compound, space group, functional, CIELAB lightness L*, CIELAB a*, color parameter b*, metric chroma C*_ab
AgLaSrSi3, "Fmmm, No. 69", DFT (r2SCAN), 72, -6, -1, 6